Computed values

formula; symmetry; case; theory; E_vac − E_VBM [eV]
(100) MgCaSrAsSb surface; No. 36; 4.5 Å slab; HLE16; 3.98
(11-20) CoCsF3 surface; No. 194; 12.5 Å slab; r2SCAN+rVV10; 4.06
(100) GaNa4I5 surface; No. 12; 19.7 Å slab; DFT (r2SCAN); 5.16
(100) Y2Be2SiO7 surface; No. 113; 7.3 Å slab; HISS; 7.36
(001) VNaF4 surface; No. 14; 3.7 Å slab; DFT (r2SCAN); 4.58
ZnTiO3; P-1; (110) surface, 11.7 Å film; r2SCAN+D3(BJ); 6.33
SrReF6; Fm-3m; (001) surface, 13.0 Å film; DFT (PBEsol); 5.13
Mg2SSe; Pmmn; (010) surface, 5.3 Å film; DFT (PBEsol); 5.32